Calculated properties

| Formula | Case | Method | ⁶⁹Ga nuclear quadrupole coupling eQV_zz/h [MHz] | net spin within the atom's Voronoi cell [electrons] |
|---|---|---|---|---|
| wurtzite gallium mononitride | antimony-for-gallium substitution (Sb_Ga), charge +1, spin 1/2, about C3v symmetry, nucleus: Ga with 4 N at 1.92 to 1.97 Å, 3.88 Å from the atom with the most spin, mean of 6 alike | PBEsol on HSE06 geometries | 12.8 | 0.003 |